Simulation summary

When Li4LuSc3Te8 (No. 12) is calculated with SCAN (remark: doubtful: it includes the strain energy of another functional's geometry), the formation energy is -1.32 eV per atom.
When Sn4Ge2STe5 (No. 156) is calculated with PBEsol, the formation energy is -0.23 eV per atom.
We ran r²SCAN on Ni3Pd6Sn2Bi (No. 156) and found that its formation energy is -0.20 eV per atom.
We ran PBEsol on Na2CdPb (No. 63) and found that its formation energy is -0.14 eV per atom.
When HfTi2PdNi3As4 (No. 6) is calculated with vdW-DF (remark: doubtful: it includes the strain energy of another functional's geometry), the formation energy is -0.54 eV per atom.
When CaAuP (No. 194) is calculated with PBEsol, the formation energy is -0.93 eV per atom.
We ran r2SCAN+D3(BJ) on ZnV2S6 (No. 12) (remark: doubtful: it includes the strain energy of another functional's geometry) and found that its formation energy is -0.77 eV per atom.
When SrCaMoO5 (No. 1) is calculated with PBEsol, the formation energy is -2.66 eV per atom.
When RbNaIrF6 (No. 149) is calculated with HSE06, the formation energy is -2.29 eV per atom.
When Zn2Si2As3P (No. 5) is calculated with AM05 (remark: doubtful: it includes the strain energy of another functional's geometry), the formation energy is -0.21 eV per atom.
We ran PBEsol on Mg2Hg2ZnTe5 (No. 160) and found that its formation energy is -0.33 eV per atom.
When TaTiW2Mo2 (I4/mmm) is calculated with HSE06, the formation energy is -0.10 eV per atom.
When ZrPdPtTl (No. 216) is calculated with PBEsol, the formation energy is -0.57 eV per atom.
When VRuCoGa (No. 99) is calculated with mBEEF, the formation energy is -0.45 eV per atom.
We ran PBEsol on Sn3GeO (No. 63) and found that its formation energy is -0.26 eV per atom.
When CrTe2 (No. 58) is calculated with PBEsol (remark: not the ground state), the formation energy is -0.15 eV per atom.